Calculated properties

Calculations on B$_2$Mo$_2$Si in No. 63 with DFT (r2SCAN) yield a ΔH$_f$ of -0.3 eV/atom.

With hybrid DFT (HSE06), we obtain for BrCl$_2$Na$_3$ in No. 164 a ΔH$_f$ of -1.9 eV/atom.

Calculations on LiV4O5 in Immm with DFT (r2SCAN) yield a ΔH$_f$ of -2.4 eV/atom.

With DFT (r2SCAN), we obtain for N$_3$NbTh$_2$ in No. 71 a ΔH$_f$ of -1.6 eV/atom.

With DFT-PBEsol, we obtain for Co$_2$NV$_3$ in No. 213 a ΔH$_f$ of -0.6 eV/atom.

With DFT (r2SCAN), we obtain for FeIr$_3$ in No. 139 a ΔH$_f$ of -0.1 eV/atom.

Calculations on CrMoO4 in Cmmm with r²SCAN+U yield a ΔH$_f$ of -2.2 eV/atom.

With HSE06+D3, we obtain for NbBr4 in C2/m a ΔH$_f$ of -1.0 eV/atom.

With DFT (r2SCAN), we obtain for Ca$_7$Ge$_8$Ni$_8$Zn$_6$ in No. 225 a ΔH$_f$ of -0.4 eV/atom.

Calculations on FeKMn$_2$S$_4$ in No. 13 with DFT (r2SCAN) yield a ΔH$_f$ of -1.0 eV/atom.

Calculations on BNi$_2$ in No. 140 (non-spin-polarized) with DFT (r2SCAN) yield a ΔH$_f$ of -0.3 eV/atom. In the lab, BNi2 (tetragonal, I4/mcm) shows a formation enthalpy of -63.8 kJ/mol, or -0.22 eV/atom (298 K).

With DFT (r2SCAN), we obtain for KPPt in No. 198 a ΔH$_f$ of -0.8 eV/atom.